DFT results

| Crystal | Symmetry | System | Functional | Result |
|---|---|---|---|---|
| cubic TiS$_{2}$ | Fd$\bar{3}$m | neutral vacancy on the titanium sublattice, Ti-rich | r²SCAN | unrelaxed E$_{form}$ 8.78 eV; ΔM$_{tot}$ 0.0 Bohr magnetons |
| Sn$_{5}$Sr$_{3}$S$_{12}$ | Ia$\bar{3}$d | neutral vacancy on the strontium sublattice, Sr-rich | r²SCAN+rVV10 | unrelaxed E$_{form}$ 6.30 eV; ΔM$_{tot}$ 0.0 Bohr magnetons |
| Ti$_{8}$C$_{5}$ | R$\bar{3}$m | neutral vacancy on the carbon sublattice, site 3b at 0 0 0.5, C-rich | r²SCAN | unrelaxed E$_{form}$ 2.28 eV; ΔM$_{tot}$ 0.0 Bohr magnetons |
| ZnO | - | neutral vacancy on the zinc sublattice, Zn-rich | r²SCAN | unrelaxed E$_{form}$ 6.67 eV |
| Al2CTe | I-42d | neutral C vacancy, C-rich | r²SCAN | unrelaxed E$_{form}$ 2.87 eV; ΔM$_{tot}$ 0.0 Bohr magnetons |
| Au$_{2}$AgSc$_{3}$ | P4/mmm | neutral vacancy on the gold sublattice, Au-rich | r²SCAN | unrelaxed E$_{form}$ 2.22 eV; ΔM$_{tot}$ 0.0 Bohr magnetons |
| Zn$_{3}$CdS$_{4}$ | P$\bar{4}$3m | neutral vacancy on the sulfur sublattice, S-rich | r²SCAN | unrelaxed E$_{form}$ 4.32 eV; ΔM$_{tot}$ 0.0 Bohr magnetons |
| WY$_{6}$O$_{12}$ | R$\bar{3}$ | neutral vacancy on the yttrium sublattice, Y-rich | r²SCAN | unrelaxed E$_{form}$ 15.51 eV; ΔM$_{tot}$ 1 Bohr magnetons |
| Mg$_{2}$GeSiN$_{4}$ | Pmn2$_{1}$ | neutral vacancy on the nitrogen sublattice, site 4b at 0.24 0.81 0.09, N-rich | r²SCAN | unrelaxed E$_{form}$ 4.38 eV; ΔM$_{tot}$ 1 Bohr magnetons |
| Ga$_{3}$PdSr | Cmcm | neutral vacancy on the palladium sublattice, Pd-rich | r²SCAN | unrelaxed E$_{form}$ 2.27 eV; ΔM$_{tot}$ 0.0 Bohr magnetons |
| GaMo$_{2}$C MAX phase | P6$_{3}$/mmc | neutral vacancy on the gallium sublattice, Ga-rich | r²SCAN | unrelaxed E$_{form}$ 1.84 eV; ΔM$_{tot}$ 0.0 Bohr magnetons |
| Al$_{2}$SbAs | P$\bar{4}$m2 | neutral vacancy on the antimony sublattice, Sb-rich | r²SCAN+rVV10 | unrelaxed E$_{form}$ 4.24 eV; ΔM$_{tot}$ 1 Bohr magnetons |